First-principles data

With r2SCAN+rVV10 and r2SCAN, we obtain for KDyS2 (space group R-3m) a ⟨ħω_LO⟩ of 36 meV.
Calculations on chalcopyrite BeGeN<sub>2</sub> with r2SCAN yield a ⟨ħω_LO⟩ of 107 meV.
Calculations on LiAuF<sub>4</sub> (space group C2/c, monoclinic) with r2SCAN yield a ⟨ħω_LO⟩ of 58 meV.
Calculations on Ba2OS (space group Pmn21) with r2SCAN+rVV10 and r2SCAN yield a ⟨ħω_LO⟩ of 39 meV.